In$_3$Ga$_3$PAs$_5$ (No. 25), +1.5% strain applied along the [001] axis; r²SCAN; E$_{strain}$ 1.205 meV atom⁻¹; uniaxial stress σ (positive in tension) 1.076 GPa
MnP-type nickel monosilicide, (001) in-plane biaxial strain of -1%; GFN1-xTB (tight binding) (remark: doubtful: it relaxed to a cell whose proportions differ from the given one's by over 8%); E$_{strain}$ 1.158 meV atom⁻¹; mean in-plane normal stress in the tension-positive convention -1.116 GPa
Fe$_2$Co$_2$PtNi (No. 99), (001) in-plane biaxial strain of +1.2%; SevenNet-0 (machine-learned potential); E$_{strain}$ 0.692 meV atom⁻¹; mean in-plane normal stress in the tension-positive convention 0.618 GPa
CsW$_3$Cl$_9$ (No. 147), (0001) in-plane biaxial strain of +0.8%; r²SCAN; E$_{strain}$ 0.050 meV atom⁻¹; mean in-plane normal stress in the tension-positive convention 0.168 GPa
ZrMnAu (No. 12), biaxially strained by -3% in the (010) plane, cell otherwise fixed; PBEsol (remark: doubtful); E$_{strain}$ 32.05 meV atom⁻¹
laffittite (AgHgAsS$_3$), (010) in-plane biaxial strain of +0.8%; SevenNet-0 (machine-learned potential); E$_{strain}$ 0.301 meV atom⁻¹; mean in-plane normal stress in the tension-positive convention 0.250 GPa
hexagonal cadmium sulphide, +1.2% strain applied along the [0001] axis; Stillinger-Weber (force field); E$_{strain}$ 1.239 meV atom⁻¹; uniaxial stress σ (positive in tension) 1.322 GPa
MgZn$_3$O$_4$ (No. 156), -3% strain applied along the [0001] axis; PBE; E$_{strain}$ 3.882 meV atom⁻¹; uniaxial stress σ (positive in tension) -2.769 GPa
TiSeTe, isolated sheet, uniaxial strain ε$_{xx}$ = +2%, x ∥ shortest lattice vector; MACE-MPA-0 (machine-learned potential); E$_{strain}$ 2.476 meV atom⁻¹; in-plane uniaxial stress (+ tensile, − compressive) 1.018 N/m
Mg$_2$GaAl$_3$O$_8$ (No. 12), (100) in-plane biaxial strain of -2.4%; PBE; E$_{strain}$ 11.63 meV atom⁻¹; mean in-plane normal stress in the tension-positive convention -7.991 GPa
Mo2TaNbO8 (Cmm2), -4.5% biaxial strain in the (001) plane, other dimensions held; LDA (remark: doubtful); E$_{strain}$ 93.85 meV atom⁻¹
Li2NbBiO6 (R3), -3% biaxial strain in the (0001) plane, other dimensions held; PBEsol; E$_{strain}$ 18.28 meV atom⁻¹; mean in-plane normal stress in the tension-positive convention -8.151 GPa
Ti$_5$SiN$_8$ (No. 216), (001) in-plane biaxial strain of +2%; GFN1-xTB (tight binding); E$_{strain}$ 5.836 meV atom⁻¹; mean in-plane normal stress in the tension-positive convention 4.883 GPa
HfNiSi$_2$ (No. 31), +0.75% strain applied along the [100] axis; MACE-MPA-0 (machine-learned potential); E$_{strain}$ 0.403 meV atom⁻¹; uniaxial stress σ (positive in tension) 1.191 GPa
molybdenum(VI) oxide (MoO$_3$) (No. 63), +1.2% [100]/[001] shear strain; rev-vdW-DF2; E$_{strain}$ 0.425 meV atom⁻¹; shear stress σ$_s$ 0.907 GPa
MgZnO2 (P-4m2), +1.2% biaxial strain in the (100) plane; PBE; E$_{strain}$ 2.255 meV atom⁻¹; mean in-plane normal stress in the tension-positive convention 2.567 GPa
Ge$_3$Si$_5$ (No. 156), +1.8% [1-100]/[11-20] shear strain; Tersoff (force field); E$_{strain}$ 1.164 meV atom⁻¹; shear stress σ$_s$ 0.986 GPa
Au2In3Sb (R3m), -2.25% biaxial strain in the (0001) plane; PET-OMAD-S (machine-learned potential); E$_{strain}$ 4.999 meV atom⁻¹; mean in-plane normal stress in the tension-positive convention -1.560 GPa
SnSi2 (P3m1), -3.6% biaxial strain in the (0001) plane, other dimensions held; PBE (remark: doubtful); E$_{strain}$ 33.76 meV atom⁻¹
SnSiO$_4$ (No. 7), (001) in-plane biaxial strain of +1%; LDA; E$_{strain}$ 0.325 meV atom⁻¹; mean in-plane normal stress in the tension-positive convention 0.623 GPa
ZrTa$_2$N$_3$ (No. 12), -0.75% strain applied along the [001] axis; PET-OMat-S (machine-learned potential); E$_{strain}$ 0.329 meV atom⁻¹; uniaxial stress σ (positive in tension) -1.284 GPa
ZrTi3V2N6 (Pmm2), +0.8% biaxial strain in the (001) plane; GFN1-xTB (tight binding); E$_{strain}$ 1.901 meV atom⁻¹; mean in-plane normal stress in the tension-positive convention 3.773 GPa
Ga3Al2As3Sb2 (I-4m2), +1.5% uniaxial strain along [110], other dimensions held; PBE; E$_{strain}$ 1.497 meV atom⁻¹; uniaxial stress σ (positive in tension) 1.302 GPa
elpasolite Cs2LiLaCl6 (Fm-3m), +0.75% shear strain between [001] and [110]; vdW-DF-cx; E$_{strain}$ 0.060 meV atom⁻¹; shear stress σ$_s$ 0.086 GPa